First-principles data

formula  symmetry  case  method  result
trigonal Sn2Pt2S5Se3  P3m1  Al substituting for Pt (next to 6 S), on 1 of 6 sublattice sites  r2SCAN+D3(BJ)  lattice constant a 3.660 Å; lattice constant c 22.24 Å; mean distance from the doped site to its 6 nearest neighbours 2.454 Å; change in volume per atom -0.777 %
tetragonal Hf2Zr2Ni3As8  P-4m2  Si substituting for As (site 3 of 4), 12.5% Si-doped  DFT (r2SCAN)  lattice constant a 3.814 Å; lattice constant c 17.31 Å; mean distance from the doped site to its 2 nearest neighbours 2.198 Å; change in volume per atom -0.508 %